Simulation summary

| formula | system | method | remark | log10(kf/s⁻¹) at 200 °C | log10(kf/s⁻¹) at 300 °C | log10(kf/s⁻¹) at 400 °C | log10 of the reverse rate coefficient in s⁻¹ per surface site at 300 °C, for unit coverages of the reacting species |
|---|---|---|---|---|---|---|---|
| the reaction CH3CHC(O)CHC* → CH3CC(O)CHC* + H* on Ru(0001) | - | harmonic transition-state theory on RPBE//rev-vdW-DF2 | - | 6.4 | 7.7 | 8.6 | 6.5 |
| NH₃* → NH₂* + H* on Mo(110) already carrying 2.7 × 10¹⁴ CH₂CHCH₂/cm² | slab cell with a surface area of 1.12 nm² | harmonic transition-state theory on optB88-vdW//rev-vdW-DF2 | the same calculation in rev-vdW-DF2 missed its lab check on clean surfaces' barriers; the barrier may be too high, as the path starts above the reactants' lowest state | 4.9 | 6.2 | 7.1 | -2.5 |